DFT results

α-cristobalite SiO2(101) with 4.9 single silanols per nm², reaction O-H* + GaMe3 → O-GaMe2* + CH4 (first ligand exchange), 1.63 nm² cell / r2SCAN+rVV10 (remark: this method missed its lab check on barriers) / transition-state energy relative to the adsorbed state 0.72 eV / energy of the transition state above the separated reactants -0.09 eV / reverse barrier height with respect to the products in their adsorbed state 1.58 eV / overall kinetic barrier for reaction and desorption (largest cumulative climb between any state and a later one) 0.72 eV
Si(100) 2×1 with each dimer OH-capped on one atom and H-capped on the other, the OH-capped atoms all on the same side of the row, etch step (*Si)2(*SiH)Si(OH) + HBr(g) → (*Si)2(*SiH)SiBr + H2O(g) (HBr replacing OH), 1.18 nm² surface cell / HSE06-D3(BJ)//r2SCAN+rVV10 (remark: r2SCAN+rVV10 missed its lab check on barriers; a higher saddle may lie on the way; the saddle covers only a later part of the step) / barrier height measured from the initial state of the reaction path 0.47 eV / ΔE$_{TS}$ (relative to the separated reactants) -0.10 eV / overall barrier height with desorption, max(E$_{j}$ − E$_{i}$) for state j after state i 0.47 eV